First-principles data

InGa2AlAs4 (Pmm2), neutral As-on-In antisite, 32-atom cell by DD-r2SCANH -> calculated max. energy gap near EF 0.589 eV, calculated electronic gap between occupied and empty levels 0.589 eV